Simulation summary

Q: What does MACE-MPA-0 (machine-learned potential) give for Ni2Zr2Ge3 (Cmcm)?
A: The incompressibility is 148 GPa.

Q: What does GGA-PBEsol give for PtSnTe (Pca2₁)?
A: The incompressibility is 112 GPa.

Task: estimate the SevenNet-l3i5 (machine-learned potential) result for NaCu₃ZrTeSeS₂ (Cm).
Answer: incompressibility 37 GPa

Q: What does MACE-MPA-0 (machine-learned potential) give for Cu₆Ag₄ZnCd (Amm2)?
A: The incompressibility is 99 GPa.

Q: What does PET-OMAD-S (machine-learned potential) give for RuOs₂P₁₂ (P1̄)?
A: The incompressibility is 157 GPa.

Q: What does r²SCAN give for Ti₃Fe₅RuSiGe₂ (Cm)?
A: The incompressibility is 239 GPa.

Q: What does r²SCAN give for K3Ag3As2 (R-3m)?
A: The incompressibility is 27 GPa.

Task: estimate the MACE-MPA-0 (machine-learned potential) result for Pd5AgZn4 (P4/mmm).
Answer: incompressibility 125 GPa

Q: What does GGA-PBEsol give for GaAl3SbPAs2 (Amm2)?
A: The incompressibility is 69 GPa.

Task: estimate the MACE-MPA-0 (machine-learned potential) result for Ca₂PtAu (P4/mmm).
Answer: incompressibility 56 GPa

Task: estimate the PET-MAD-S 1.6 (machine-learned potential) result for Ti₈C₃N₂ (C2/m).
Answer: incompressibility 172 GPa

Q: What does PET-MAD-S 1.6 (machine-learned potential) give for La₂BiTe (I4₁/amd)?
A: The incompressibility is 48 GPa.

Task: estimate the MACE-MPA-0 (machine-learned potential) result for TaNb₂VC₂ (P3m1).
Answer: incompressibility 246 GPa

Q: What does r²SCAN give for titanite-type CaAlSiO₄F?
A: The incompressibility is 140 GPa.

Q: What does PET-OMat-S (machine-learned potential) give for MnRhNiAl (F4̄3m)?
A: The incompressibility is 174 GPa.

Q: What does GGA-PBEsol give for Ti₄VIr₃ (I4/mmm)?
A: The incompressibility is 228 GPa.

Task: estimate the GGA-PBEsol result for FeIn2S4 (I-42m).
Answer: incompressibility 32 GPa

Task: estimate the MACE-MPA-0 (machine-learned potential) result for Cu₂GeSe₂Te (Imm2).
Answer: incompressibility 51 GPa

Task: estimate the MACE-MPA-0 (machine-learned potential) result for Ti₂NbP (Cmcm).
Answer: incompressibility 173 GPa

Task: estimate the PET-OMat-S (machine-learned potential) result for RuCoCu₂ (P4/mmm).
Answer: incompressibility 182 GPa

Q: What does PET-OMat-S (machine-learned potential) give for MgSc₅Ni₆ (Immm)?
A: The incompressibility is 101 GPa.

Task: estimate the SevenNet-0 (machine-learned potential) result for Cs2LaBiSe4 (P2/m).
Answer: incompressibility 31 GPa

Task: estimate the r²SCAN result for BaSrCaLaTe₄ (P2/m).
Answer: incompressibility 40 GPa

Task: estimate the SevenNet-l3i5+D3(BJ) (machine-learned potential) result for Ba₂IrZnO₆ (Fm3̄m) (remark: not the ground state).
Answer: incompressibility 128 GPa